Calculated properties

(101)-oriented alpha-cristobalite SiO$_{2}$ with a silanol number of 4.9 OH/nm2 (all single silanols), reaction Si-O-H* + AlMe3 → Si-O-AlMe2* + CH4 (next cycle's ligand exchange; following O-H* + SiCl4 → O-SiCl3* + HCl and then O-SiCl3* + H2O → O-SiCl2(OH)* + HCl and then O-SiCl2(OH)* + H2O → O-SiCl(OH)2* + HCl and then O-SiCl(OH)2* + H2O → O-Si(OH)3* + HCl; the grafted Si is bonded to one O of the surface), simulation cell of area 1.63 nm² by transition-state theory on HSE06-D3(BJ)//r²SCAN+rVV10 with a CCSD(T) cluster correction (remark: r2SCAN+rVV10 missed its lab check on barriers) => log10 of the rate of crossing the barrier in s⁻¹ (from the gas at 1 Torr, per free site, 400 °C) 4.4, log10 of the rate constant of crossing the barrier in s⁻¹ (from the adsorbed state, 100 °C) 5.3, log10 of the rate constant of crossing the barrier in s⁻¹ (from the adsorbed state, 200 °C) 7.0, log10 of the rate constant of crossing the barrier in s⁻¹ (from the adsorbed state, 300 °C) 8.1, log10 of the rate constant of crossing the barrier in s⁻¹ (from the adsorbed state, 400 °C) 8.8